Calculated properties

Formula	System	Functional	Remark	Thermochemical threshold energy at 0 K [eV]
gas-phase reaction e + AlCl(SH) → Al(SH) + Cl⁺ + 2e	-	CCSD(T)//ωB97X-D3(BJ)	not checked against measurements	16.16
the gas-phase ion-pair formation e⁻ + TiCp(OMe) → Ti(OMe)⁺ + Cp⁻ + e⁻	-	B2GP-PLYP-D3(BJ)//ωB97X-D3(BJ)	not checked against measurements	8.88
gas-phase reaction e + SiH2F2 → SiHF2 + H⁺ + 2e	-	PBE0-D3(BJ)//ωB97X-D3(BJ)	not checked against measurements	17.50
gas-phase reaction e + WOCl3 → WCl3 + O⁺ + 2e	-	B2GP-PLYP-D3(BJ)//ωB97X-D3(BJ)	not checked against measurements	20.92
the gas-phase dissociative electron attachment e⁻ + TiHCl2 → TiHCl⁻ + Cl	-	r²SCAN-D4//ωB97X-D3(BJ)	not checked against measurements; a ground state's spin is unsure	3.72
the gas-phase ion-pair formation e⁻ + Mo(N2) → Mo⁻ + N2⁺ + e⁻	-	ωB97M-V//ωB97X-D3(BJ)	not checked against measurements; unsure, as CCSD(T) disagrees	15.32
the gas-phase dissociative ionization e⁻ + ZrCp2Cl2 → ZrCp2Cl + Cl⁺ + 2 e⁻	-	B2GP-PLYP-D3(BJ)//ωB97X-D3(BJ)	not checked against measurements	17.35
gas-phase reaction e + RuBr(CO)4 → CO⁺ + RuBr(CO)3 + 2e	-	r²SCAN-D4//ωB97X-D3(BJ)	not checked against measurements	15.16
the gas-phase dissociative electron attachment e⁻ + Si(allyl)H3 → SiH3⁻ + allyl	-	r²SCAN-D4//ωB97X-D3(BJ)	not checked against measurements	1.40
gas-phase electron-impact dissociative ionization e + InH(OH2) → InH⁺ + H2O + 2e	-	r²SCAN-D4//ωB97X-D3(BJ)	not checked against measurements	8.19
gas-phase dissociative electron attachment e⁻ + GeHMe → GeMe + H⁻	-	r²SCAN-D4//ωB97X-D3(BJ)	not checked against measurements	2.14
gas-phase ion-pair formation e⁻ + SbH2(iPr) → SbH2⁻ + iPr⁺ + e⁻	-	ωB97M-V//ωB97X-D3(BJ)	not checked against measurements	8.02
gas-phase dissociative ionization e⁻ + GaMe(OtBu) → GaMe + OtBu⁺ (rearranged) + 2 e⁻	-	ωB97M-V//ωB97X-D3(BJ)	not checked against measurements	8.14
gas-phase reaction e + NbOF3 → NbF3 + O⁺ + 2e	-	B2GP-PLYP-D3(BJ)//ωB97X-D3(BJ)	not checked against measurements; a ground state's spin is unsure	21.57
the gas-phase ion-pair formation e⁻ + PhOMe → C7H7O⁺ (SMILES [CH2]Oc1ccccc1) + H⁻ + e⁻	parent molecule: anisole	ωB97M-V//ωB97X-D3(BJ)	not checked against measurements	10.22
gas-phase dissociative ionization e⁻ + W(SiMe3)F5 → WF5 + SiMe3⁺ + 2 e⁻	-	ωB97M-V//ωB97X-D3(BJ)	not checked against measurements	8.01
the gas-phase dissociative electron attachment e⁻ + AsEt2 → AsEt⁻ + C2H5	-	PBE0-D3(BJ)//ωB97X-D3(BJ)	not checked against measurements	1.64
the gas-phase dissociative electron attachment e⁻ + Hf(OMe)3(SMe) → Hf(OMe)3 + SMe⁻	-	ωB97M-V//ωB97X-D3(BJ)	not checked against measurements	2.10
gas-phase dissociative ionization e⁻ + GaMe(OiPr) → Ga(OiPr) + CH3⁺ + 2 e⁻	-	PBE0-D3(BJ)//ωB97X-D3(BJ)	not checked against measurements	10.93
gas-phase dissociative electron attachment e⁻ + tBuF → tBu + F⁻	parent molecule: tert-butyl fluoride	CCSD(T)//ωB97X-D3(BJ)	not checked against measurements	1.63
dissociative electron capture by gaseous AlH(SiH3) to form the AlH⁻ anion and neutral SiH3	-	r²SCAN-D4//ωB97X-D3(BJ)	not checked against measurements	1.30
dissociative electron attachment to gas-phase BCl2(OSiH3) yielding rearranged BCl(OSiH3)⁻ and Cl	-	ωB97M-V//ωB97X-D3(BJ)	not checked against measurements	2.59
electron-attachment-induced fragmentation of vapor-phase SiH(OH)3 into Si(OH)3⁻ and neutral H	-	B2GP-PLYP-D3(BJ)//ωB97X-D3(BJ)	not checked against measurements	2.80
gas-phase dissociative ionization e⁻ + InMe2(NSi2H6) → InMe(NSi2H6) + CH3⁺ + 2 e⁻	-	CCSD(T)//ωB97X-D3(BJ)	not checked against measurements	12.51
gas-phase dissociative ionization e⁻ + StBu → tBu⁺ + S + 2 e⁻	parent molecule: tert-butanethiyl radical	PBE0-D3(BJ)//ωB97X-D3(BJ)	not checked against measurements	9.64
the gas-phase dissociative ionization e⁻ + GeMe3(tBu) → GeMe2(tBu) + CH3⁺ + 2 e⁻	-	r²SCAN-D4//ωB97X-D3(BJ)	not checked against measurements	13.30
gas-phase dissociative ionization e⁻ + RuCp(SiH3)(CO) → RuCp(CO) + SiH3⁺ + 2 e⁻	-	PBE0-D3(BJ)//ωB97X-D3(BJ)	not checked against measurements	11.62
the gas-phase ion-pair formation e⁻ + Mo(NtBu)(NMe2)2 → Mo(NMe2)2⁻ + NtBu⁺ (rearranged) + e⁻	-	ωB97M-V//ωB97X-D3(BJ)	not checked against measurements; the double hybrid and the other functionals disagree; a ground state's spin is unsure	10.02
gas-phase reaction e + SbFCl → SbCl + F⁺ + 2e	-	PBE0-D3(BJ)//ωB97X-D3(BJ)	not checked against measurements	21.68
electron-attachment-induced fragmentation of vapor-phase GeH2Cl2 into GeH2Cl⁻ and neutral Cl	-	r²SCAN-D4//ωB97X-D3(BJ)	not checked against measurements	1.79
e + SrI → Sr+ + I- + e (ion-pair production, gas phase)	-	CCSD(T)//ωB97X-D3(BJ)	not checked against measurements; the neutral has a lower form	5.50
the gas-phase ion-pair formation e⁻ + SiCl2(NMe2) → SiCl2⁻ + NMe2⁺ + e⁻	-	CCSD(T)//ωB97X-D3(BJ)	not checked against measurements; a ground state's spin is unsure; the ion is taken intact, though it has a lower isomer	10.06